Relaxed structures from a DFT study of hfac adsorbed on Al-terminated θ-CuAl2(001) precovered with 8.2 F per nm²

They can include metastable forms and reference structures, such as a clean host or a free molecule. Learned potentials proposed many of the starting structures, and made any amorphous part.

A slab (Al80C5Cu30F21HO2), relaxed in rev-vdW-DF2 with the first 60 atoms held:
139
Lattice="13.5152 0 0 0 13.5152 0 0 0 25" pbc="T T F"
Al 2.275 0.068 6
Al 5.474 0.428 6
Al 13.447 2.275 6
Al 3.131 2.635 6
Al 7.681 2.771 6
Al 10.88 3.131 6
Al 5.338 4.978 6
Al 8.537 5.338 6
Al 13.087 5.474 6
Al 2.771 5.834 6
Al 10.744 7.681 6
Al 0.428 8.041 6
Al 4.978 8.177 6
Al 8.177 8.537 6
Al 2.635 10.384 6
Al 5.834 10.744 6
Al 10.384 10.88 6
Al 0.068 11.24 6
Al 8.041 13.087 6
Al 11.24 13.447 6
Cu 0 0 7.218
Cu 9.461 1.352 7.218
Cu 5.406 2.703 7.218
Cu 1.352 4.055 7.218
Cu 10.812 5.406 7.218
Cu 6.758 6.758 7.218
Cu 2.703 8.109 7.218
Cu 12.164 9.461 7.218
Cu 8.109 10.812 7.218
Cu 4.055 12.164 7.218
Al 3.987 0.924 8.435
Al 7.186 1.284 8.435
Al 11.736 1.419 8.435
Al 1.419 1.779 8.435
Al 9.393 3.627 8.435
Al 12.591 3.987 8.435
Al 3.627 4.122 8.435
Al 6.826 4.482 8.435
Al 1.284 6.33 8.435
Al 4.482 6.69 8.435
Al 9.033 6.826 8.435
Al 12.232 7.186 8.435
Al 6.69 9.033 8.435
Al 9.889 9.393 8.435
Al 0.924 9.529 8.435
Al 4.122 9.889 8.435
Al 12.096 11.736 8.435
Al 1.779 12.096 8.435
Al 6.33 12.232 8.435
Al 9.529 12.591 8.435
Cu 0 0 9.653
Cu 9.461 1.352 9.653
Cu 5.406 2.703 9.653
Cu 1.352 4.055 9.653
Cu 10.812 5.406 9.653
Cu 6.758 6.758 9.653
Cu 2.703 8.109 9.653
Cu 12.164 9.461 9.653
Cu 8.109 10.812 9.653
Cu 4.055 12.164 9.653
Al 2.337 0.203 10.718
Al 7.708 2.876 10.735
Al 11.02 3.077 10.726
Al 2.956 5.764 10.695
Al 5.539 0.352 10.792
Al 13.075 5.506 10.784
Al 0.401 8.033 10.815
Al 5.032 8.148 10.848
Al 8.233 8.492 10.758
Al 2.609 10.386 10.752
Al 5.843 10.709 10.819
Al 10.36 10.915 10.762
Al 0.116 11.199 10.791
Al 11.237 13.467 10.807
Al 0.112 2.217 10.94
Al 8.535 5.414 10.871
Al 10.86 7.643 10.921
Al 8.173 13.018 10.915
Al 3.161 2.72 10.954
Al 5.52 4.872 11.035
Cu 5.358 2.487 12.138
Cu 1.37 4.107 12.059
Cu 10.803 5.405 12.094
Cu 2.67 8.121 12.141
Cu 12.205 9.474 12.149
Cu 8.052 10.754 12.077
Cu 4.117 12.129 12.08
Cu 13.501 13.435 12.069
Cu 9.591 1.359 12.202
Cu 6.83 6.746 12.233
Al 7.269 1.224 12.856
Al 9.293 3.694 12.89
Al 1.246 6.314 12.853
Al 9.85 9.34 12.94
Al 4.18 9.811 12.908
Al 11.873 11.79 12.861
Al 1.831 12.159 12.866
Al 12.532 3.974 13.003
Al 4.36 6.526 12.987
Al 12.05 1.514 13.173
Al 0.94 9.445 13.222
Al 4.056 0.728 13.34
Al 9.252 6.875 13.282
Al 7.008 8.922 13.339
Al 6.308 11.916 13.388
Al 4.577 4.088 13.752
F 2.468 1.412 14
Al 12.27 7.924 14.049
Al 1.726 3.045 14.133
F 13.453 6.501 14.126
F 7.008 13.451 14.104
F 8.17 4.054 14.239
O 5.43 9.519 14.236
F 1.46 10.932 14.159
F 10.695 12.167 14.232
Al 9.904 0.299 14.381
Al 7.042 5.656 14.534
F 0.175 8.859 14.792
O 4.532 0.013 14.927
F 11.487 1.022 14.869
F 3.261 3.643 14.926
F 8.721 6.308 14.935
F 5.879 4.299 14.997
C 5.748 10.796 15.01
F 11.252 7.584 15.332
F 7.707 9.429 15.316
F 0.642 2.947 15.404
F 6.278 6.755 15.574
C 4.088 12.553 15.703
F 9.015 0.291 15.779
C 4.559 11.281 15.758
F 1.771 13.086 15.854
C 6.798 10.326 16.002
H 4.104 10.605 16.487
F 7.555 11.319 16.465
C 2.917 12.96 16.599
F 6.349 9.606 17.033
F 3.144 0.641 17.174
F 2.655 12.065 17.57

A slab (Al80C5Cu30F21HO2), relaxed in rev-vdW-DF2 with the first 60 atoms held:
139
Lattice="13.5152 0 0 0 13.5152 0 0 0 25" pbc="T T F"
Al 2.275 0.068 6
Al 5.474 0.428 6
Al 13.447 2.275 6
Al 3.131 2.635 6
Al 7.681 2.771 6
Al 10.88 3.131 6
Al 5.338 4.978 6
Al 8.537 5.338 6
Al 13.087 5.474 6
Al 2.771 5.834 6
Al 10.744 7.681 6
Al 0.428 8.041 6
Al 4.978 8.177 6
Al 8.177 8.537 6
Al 2.635 10.384 6
Al 5.834 10.744 6
Al 10.384 10.88 6
Al 0.068 11.24 6
Al 8.041 13.087 6
Al 11.24 13.447 6
Cu 0 0 7.218
Cu 9.461 1.352 7.218
Cu 5.406 2.703 7.218
Cu 1.352 4.055 7.218
Cu 10.812 5.406 7.218
Cu 6.758 6.758 7.218
Cu 2.703 8.109 7.218
Cu 12.164 9.461 7.218
Cu 8.109 10.812 7.218
Cu 4.055 12.164 7.218
Al 3.987 0.924 8.435
Al 7.186 1.284 8.435
Al 11.736 1.419 8.435
Al 1.419 1.779 8.435
Al 9.393 3.627 8.435
Al 12.591 3.987 8.435
Al 3.627 4.122 8.435
Al 6.826 4.482 8.435
Al 1.284 6.33 8.435
Al 4.482 6.69 8.435
Al 9.033 6.826 8.435
Al 12.232 7.186 8.435
Al 6.69 9.033 8.435
Al 9.889 9.393 8.435
Al 0.924 9.529 8.435
Al 4.122 9.889 8.435
Al 12.096 11.736 8.435
Al 1.779 12.096 8.435
Al 6.33 12.232 8.435
Al 9.529 12.591 8.435
Cu 0 0 9.653
Cu 9.461 1.352 9.653
Cu 5.406 2.703 9.653
Cu 1.352 4.055 9.653
Cu 10.812 5.406 9.653
Cu 6.758 6.758 9.653
Cu 2.703 8.109 9.653
Cu 12.164 9.461 9.653
Cu 8.109 10.812 9.653
Cu 4.055 12.164 9.653
Al 5.665 0.361 10.702
Al 10.98 3.068 10.721
Al 5.319 5.004 10.731
Al 8.287 8.479 10.666
Al 8.518 5.323 10.834
Al 13.109 5.537 10.825
Al 4.976 8.272 10.784
Al 10.387 10.916 10.812
Al 0.112 11.182 10.845
Al 2.268 0.042 10.912
Al 3.131 2.641 10.888
Al 7.741 2.796 10.903
Al 2.741 5.81 10.884
Al 10.873 7.597 10.888
Al 0.421 8.14 10.919
Al 5.869 10.806 10.883
Al 11.261 13.462 10.861
Al 0.1 2.174 10.98
Al 2.75 10.348 10.998
Al 8.222 13.025 11.047
Cu 6.758 6.845 12.03
Cu 9.55 1.361 12.101
Cu 10.761 5.303 12.062
Cu 2.648 8.004 12.076
Cu 12.063 9.504 12.088
Cu 8.153 10.694 12.079
Cu 4.175 12.18 12.096
Cu 5.487 2.797 12.185
Cu 1.37 4.095 12.189
Cu 13.466 13.375 12.219
Al 4.05 0.95 12.899
Al 12.56 3.831 12.976
Al 4.506 6.712 13.01
Al 6.708 9.037 12.96
Al 9.764 9.005 13.009
Al 7.127 1.259 13.094
Al 3.785 4.275 13.231
Al 6.609 4.751 13.227
Al 1.833 12.072 13.248
Al 11.806 1.356 13.345
Al 1.134 6.419 13.319
Al 8.919 6.525 13.292
Al 12.223 11.598 13.345
Al 9.885 3.45 13.38
Al 6.8 12.213 13.516
Al 1.899 9.493 13.743
F 13.053 7.087 13.939
F 10.591 12.102 13.983
F 2.706 1.296 14.122
Al 9.437 0.029 14.181
Al 1.675 2.808 14.229
F 5.536 9.506 14.217
Al 4.276 11.066 14.271
O 8.024 5.21 14.407
Al 12.531 8.855 14.419
O 8.116 1.359 14.776
F 1.765 6.039 14.847
F 8.271 12.324 14.801
F 3.163 3.641 14.862
F 12.56 10.783 14.896
F 2.979 12.233 14.883
F 10.864 0.808 14.985
F 0.738 8.958 15.021
F 3.258 9.75 14.992
F 5.71 11.826 15.029
C 8.883 4.18 15.08
F 10.521 5.919 15.307
F 0.603 2.453 15.456
F 11.398 8.484 15.589
C 7.723 2.091 15.853
C 8.006 3.388 15.993
C 9.841 4.951 15.993
F 5.688 0.945 16.21
F 10.753 4.109 16.523
C 6.84 1.339 16.829
H 7.592 3.909 16.859
F 9.225 5.594 17.017
F 7.457 0.221 17.276
F 6.494 2.084 17.894

A slab (Al80C5Cu30F21HO2), relaxed in rev-vdW-DF2 with the first 60 atoms held:
139
Lattice="13.5152 0 0 0 13.5152 0 0 0 25" pbc="T T F"
Al 2.275 0.068 6
Al 5.474 0.428 6
Al 13.447 2.275 6
Al 3.131 2.635 6
Al 7.681 2.771 6
Al 10.88 3.131 6
Al 5.338 4.978 6
Al 8.537 5.338 6
Al 13.087 5.474 6
Al 2.771 5.834 6
Al 10.744 7.681 6
Al 0.428 8.041 6
Al 4.978 8.177 6
Al 8.177 8.537 6
Al 2.635 10.384 6
Al 5.834 10.744 6
Al 10.384 10.88 6
Al 0.068 11.24 6
Al 8.041 13.087 6
Al 11.24 13.447 6
Cu 0 0 7.218
Cu 9.461 1.352 7.218
Cu 5.406 2.703 7.218
Cu 1.352 4.055 7.218
Cu 10.812 5.406 7.218
Cu 6.758 6.758 7.218
Cu 2.703 8.109 7.218
Cu 12.164 9.461 7.218
Cu 8.109 10.812 7.218
Cu 4.055 12.164 7.218
Al 3.987 0.924 8.435
Al 7.186 1.284 8.435
Al 11.736 1.419 8.435
Al 1.419 1.779 8.435
Al 9.393 3.627 8.435
Al 12.591 3.987 8.435
Al 3.627 4.122 8.435
Al 6.826 4.482 8.435
Al 1.284 6.33 8.435
Al 4.482 6.69 8.435
Al 9.033 6.826 8.435
Al 12.232 7.186 8.435
Al 6.69 9.033 8.435
Al 9.889 9.393 8.435
Al 0.924 9.529 8.435
Al 4.122 9.889 8.435
Al 12.096 11.736 8.435
Al 1.779 12.096 8.435
Al 6.33 12.232 8.435
Al 9.529 12.591 8.435
Cu 0 0 9.653
Cu 9.461 1.352 9.653
Cu 5.406 2.703 9.653
Cu 1.352 4.055 9.653
Cu 10.812 5.406 9.653
Cu 6.758 6.758 9.653
Cu 2.703 8.109 9.653
Cu 12.164 9.461 9.653
Cu 8.109 10.812 9.653
Cu 4.055 12.164 9.653
Al 5.681 0.359 10.636
Al 2.829 5.796 10.731
Al 4.942 8.221 10.747
Al 2.342 0.212 10.783
Al 7.705 2.816 10.792
Al 10.934 3.116 10.809
Al 8.512 5.324 10.827
Al 13.109 5.487 10.791
Al 10.7 7.667 10.753
Al 0.415 8.03 10.832
Al 8.21 8.492 10.771
Al 5.836 10.742 10.792
Al 10.438 10.996 10.759
Al 0.095 11.183 10.814
Al 5.415 4.963 10.895
Al 2.725 10.329 10.873
Al 11.279 0.027 10.964
Al 0.035 2.196 10.952
Al 3.179 2.735 11.003
Al 8.281 13.017 10.99
Cu 9.502 1.448 12.102
Cu 5.456 2.818 12.129
Cu 1.396 4.09 12.145
Cu 6.737 6.78 12.093
Cu 2.609 8.1 12.067
Cu 12.161 9.414 12.087
Cu 8.08 10.713 12.082
Cu 10.708 5.358 12.178
Cu 4.178 12.1 12.163
Cu 13.504 13.355 12.155
Al 1.858 12.013 12.832
Al 4.327 0.861 12.934
Al 12.572 3.894 12.945
Al 4.367 6.678 12.917
Al 12.226 7.081 12.924
Al 6.461 9.058 12.861
Al 9.868 9.35 12.897
Al 7.168 1.279 12.971
Al 6.603 12.336 13.145
Al 1.525 6.253 13.212
Al 8.911 6.603 13.258
Al 12.135 11.564 13.305
Al 0.831 9.23 13.398
Al 9.794 3.438 13.503
Al 4.07 4.245 13.642
Al 6.782 4.808 13.606
Al 12.672 1.454 13.741
Al 1.86 2.502 13.866
F 10.556 12.245 13.97
F 7.989 3.535 14.053
F 1.575 10.746 14.1
Al 9.901 0.391 14.2
F 3.017 1.109 14.198
O 0.005 6.805 14.238
F 9.442 8.079 14.178
F 5.288 9.436 14.234
Al 4.484 11.076 14.359
F 7.986 5.885 14.656
F 6.065 11.812 14.843
F 0.614 1.787 14.934
F 2.974 3.497 14.939
F 5.564 4.427 14.877
O 12.607 10.81 14.886
F 11.505 0.841 14.976
C 0.285 8.093 15.01
F 10.315 3.334 15.111
F 8.785 0.252 15.434
F 2.295 6.853 15.436
C 12.119 9.843 15.648
C 12.577 8.567 15.716
F 9.786 10.33 15.703
F 3.598 11.078 15.759
C 1.311 7.66 16.044
H 12.098 7.889 16.427
C 10.913 10.255 16.492
F 1.946 8.701 16.589
F 0.816 6.894 17.04
F 11.09 11.474 17.033
F 10.636 9.386 17.48

A slab (Al80C5Cu30F21HO2), relaxed in rev-vdW-DF2 with the first 60 atoms held:
139
Lattice="13.5152 0 0 0 13.5152 0 0 0 25" pbc="T T F"
Al 2.275 0.068 6
Al 5.474 0.428 6
Al 13.447 2.275 6
Al 3.131 2.635 6
Al 7.681 2.771 6
Al 10.88 3.131 6
Al 5.338 4.978 6
Al 8.537 5.338 6
Al 13.087 5.474 6
Al 2.771 5.834 6
Al 10.744 7.681 6
Al 0.428 8.041 6
Al 4.978 8.177 6
Al 8.177 8.537 6
Al 2.635 10.384 6
Al 5.834 10.744 6
Al 10.384 10.88 6
Al 0.068 11.24 6
Al 8.041 13.087 6
Al 11.24 13.447 6
Cu 0 0 7.218
Cu 9.461 1.352 7.218
Cu 5.406 2.703 7.218
Cu 1.352 4.055 7.218
Cu 10.812 5.406 7.218
Cu 6.758 6.758 7.218
Cu 2.703 8.109 7.218
Cu 12.164 9.461 7.218
Cu 8.109 10.812 7.218
Cu 4.055 12.164 7.218
Al 3.987 0.924 8.435
Al 7.186 1.284 8.435
Al 11.736 1.419 8.435
Al 1.419 1.779 8.435
Al 9.393 3.627 8.435
Al 12.591 3.987 8.435
Al 3.627 4.122 8.435
Al 6.826 4.482 8.435
Al 1.284 6.33 8.435
Al 4.482 6.69 8.435
Al 9.033 6.826 8.435
Al 12.232 7.186 8.435
Al 6.69 9.033 8.435
Al 9.889 9.393 8.435
Al 0.924 9.529 8.435
Al 4.122 9.889 8.435
Al 12.096 11.736 8.435
Al 1.779 12.096 8.435
Al 6.33 12.232 8.435
Al 9.529 12.591 8.435
Cu 0 0 9.653
Cu 9.461 1.352 9.653
Cu 5.406 2.703 9.653
Cu 1.352 4.055 9.653
Cu 10.812 5.406 9.653
Cu 6.758 6.758 9.653
Cu 2.703 8.109 9.653
Cu 12.164 9.461 9.653
Cu 8.109 10.812 9.653
Cu 4.055 12.164 9.653
Al 5.594 0.367 10.661
Al 11.007 3.042 10.704
Al 8.285 8.48 10.704
Al 2.589 10.398 10.712
Al 2.302 0.139 10.812
Al 7.666 2.78 10.775
Al 5.381 4.999 10.832
Al 8.521 5.301 10.757
Al 13.14 5.561 10.802
Al 10.385 10.934 10.835
Al 0.041 11.248 10.819
Al 0.113 2.203 10.927
Al 3.161 2.676 10.882
Al 2.818 5.839 10.866
Al 0.419 8.085 10.939
Al 5.816 10.664 10.864
Al 11.235 0.003 10.973
Al 10.943 7.618 10.98
Al 4.954 8.068 10.977
Al 8.16 13.008 10.956
Cu 9.406 1.378 12.091
Cu 5.45 2.812 12.148
Cu 10.823 5.316 12.101
Cu 6.82 6.727 12.079
Cu 2.669 8.121 12.112
Cu 8.032 10.76 12.105
Cu 4.136 12.173 12.101
Cu 13.496 13.493 12.074
Cu 1.402 4.025 12.206
Cu 12.158 9.532 12.205
Al 12.563 3.823 12.849
Al 7.041 1.111 12.95
Al 9.287 3.641 12.862
Al 4.09 0.931 12.954
Al 9.084 6.822 13.047
Al 9.788 9.295 13.018
Al 1.838 12.036 12.952
Al 3.752 4.29 13.127
Al 6.886 8.905 13.139
Al 4.018 9.935 13.083
Al 1.321 6.265 13.237
Al 1.044 9.633 13.204
Al 12.244 11.73 13.283
Al 6.331 12.15 13.439
Al 6.415 4.812 13.532
Al 4.08 6.833 13.806
F 10.54 12.057 13.989
Al 9.737 0.178 14.109
F 12.288 2.623 14.122
F 8.005 3.955 14.098
F 13.283 6.639 14.135
Al 12.806 0.789 14.242
F 2.905 1.343 14.243
Al 12.359 8.197 14.207
O 5.39 9.278 14.181
Al 1.723 2.859 14.509
F 2.372 6.485 14.703
F 3.333 3.656 14.832
F 0.364 9.012 14.823
F 12.879 12.472 14.865
F 11.178 0.753 15.06
C 4.994 8.167 15.118
F 6.027 11.815 15.059
F 0.68 1.396 15.154
O 6.093 5.44 15.192
F 8.568 0.011 15.293
F 0.854 3.906 15.509
F 11.327 8.064 15.508
F 3.118 9.614 15.459
F 8.985 5.963 15.737
C 6.657 6.443 15.849
C 6.224 7.724 15.835
C 4.081 8.853 16.131
H 6.743 8.46 16.454
C 7.923 6.076 16.619
F 3.425 7.961 16.887
F 4.702 9.72 16.95
F 7.805 4.888 17.233
F 8.274 6.999 17.527

A slab (Al80Cu30F15), relaxed in rev-vdW-DF2 with the first 60 atoms held:
125
Lattice="13.5152 0 0 0 13.5152 0 0 0 25" pbc="T T F"
Al 2.275 0.068 6
Al 5.474 0.428 6
Al 13.447 2.275 6
Al 3.131 2.635 6
Al 7.681 2.771 6
Al 10.88 3.131 6
Al 5.338 4.978 6
Al 8.537 5.338 6
Al 13.087 5.474 6
Al 2.771 5.834 6
Al 10.744 7.681 6
Al 0.428 8.041 6
Al 4.978 8.177 6
Al 8.177 8.537 6
Al 2.635 10.384 6
Al 5.834 10.744 6
Al 10.384 10.88 6
Al 0.068 11.24 6
Al 8.041 13.087 6
Al 11.24 13.447 6
Cu 0 0 7.218
Cu 9.461 1.352 7.218
Cu 5.406 2.703 7.218
Cu 1.352 4.055 7.218
Cu 10.812 5.406 7.218
Cu 6.758 6.758 7.218
Cu 2.703 8.109 7.218
Cu 12.164 9.461 7.218
Cu 8.109 10.812 7.218
Cu 4.055 12.164 7.218
Al 3.987 0.924 8.435
Al 7.186 1.284 8.435
Al 11.736 1.419 8.435
Al 1.419 1.779 8.435
Al 9.393 3.627 8.435
Al 12.591 3.987 8.435
Al 3.627 4.122 8.435
Al 6.826 4.482 8.435
Al 1.284 6.33 8.435
Al 4.482 6.69 8.435
Al 9.033 6.826 8.435
Al 12.232 7.186 8.435
Al 6.69 9.033 8.435
Al 9.889 9.393 8.435
Al 0.924 9.529 8.435
Al 4.122 9.889 8.435
Al 12.096 11.736 8.435
Al 1.779 12.096 8.435
Al 6.33 12.232 8.435
Al 9.529 12.591 8.435
Cu 0 0 9.653
Cu 9.461 1.352 9.653
Cu 5.406 2.703 9.653
Cu 1.352 4.055 9.653
Cu 10.812 5.406 9.653
Cu 6.758 6.758 9.653
Cu 2.703 8.109 9.653
Cu 12.164 9.461 9.653
Cu 8.109 10.812 9.653
Cu 4.055 12.164 9.653
Al 5.654 0.373 10.633
Al 2.854 5.778 10.746
Al 0.397 7.95 10.698
Al 10.393 11.009 10.68
Al 0.171 11.178 10.733
Al 2.335 0.17 10.824
Al 7.718 2.816 10.808
Al 8.527 5.328 10.837
Al 13.076 5.417 10.789
Al 10.736 7.656 10.838
Al 4.953 8.199 10.755
Al 8.231 8.489 10.765
Al 5.811 10.741 10.805
Al 11.271 0.064 10.902
Al 0.015 2.227 10.947
Al 10.92 3.134 10.869
Al 5.432 4.95 10.912
Al 2.736 10.32 10.915
Al 3.188 2.692 10.985
Al 8.215 13.035 10.984
Cu 9.508 1.422 12.133
Cu 5.468 2.784 12.124
Cu 1.436 4.054 12.122
Cu 6.75 6.775 12.091
Cu 2.667 8.091 12.052
Cu 12.129 9.452 12.113
Cu 8.039 10.747 12.091
Cu 0.026 13.438 12.116
Cu 10.734 5.405 12.195
Cu 4.084 12.079 12.182
Al 6.475 9.046 12.846
Al 11.881 11.763 12.809
Al 4.351 6.639 12.947
Al 9.839 9.411 12.892
Al 1.73 11.939 12.911
Al 4.366 0.828 12.971
Al 7.173 1.241 12.979
Al 12.361 7.104 13.02
Al 12.639 4.043 13.056
Al 1.339 6.308 13.072
Al 0.8 9.165 13.123
Al 6.5 12.32 13.175
Al 8.935 6.669 13.263
Al 9.82 3.461 13.498
Al 6.825 4.86 13.632
Al 12.688 1.542 13.709
Al 4.129 4.213 13.658
Al 1.908 2.486 13.857
F 8.024 3.581 14.043
F 1.167 10.649 14.145
Al 9.956 0.353 14.233
F 3.053 1.095 14.225
F 9.473 8.151 14.205
F 5.293 9.372 14.217
F 10.709 12.188 14.15
Al 4.379 10.956 14.31
F 8.02 5.941 14.672
F 0.64 1.803 14.917
F 3.006 3.494 14.941
F 5.621 4.411 14.893
F 5.905 11.765 14.863
F 11.554 0.894 14.959
F 10.339 3.352 15.107
F 8.867 0.199 15.488
F 3.414 10.817 15.656
